First-principles data

Crystal	Case	Method	Remark	Result
clean (111) surface of gold	surface Au atom (bonded to 9 Au, and to Si of the adsorbate; 0.1 Å above the adsorbate-free surface's top heavy atom) beside the adsorbed product of the step SiH4 → SiH3* + H*, adsorption density 0.86 nm⁻²	r2SCAN+rVV10	the real surface's full reconstruction is left out; the product may have lower forms	min. Au-Au bond distance 2.88 angstrom; longest Au–Au bond 2.98 angstrom; substrate–adsorbate bond distance d(Au–Si) 2.37 angstrom
monoclinic ZrO2	Nb replacing Zr next to Y replacing Zr (Nb_Zr–Y_Zr), charge +1, spin 1/2, about C1 symmetry, nucleus: Zr with 7 O at 2.03 to 2.34 Å, 2.17 Å from the atom with the most spin	PBEsol on HSE06 geometries	the isotropic part is numerically unsure by about 3 MHz; the isotropic part lacks core polarization	isotropic component of the ⁹¹Zr hyperfine tensor 6.96 MHz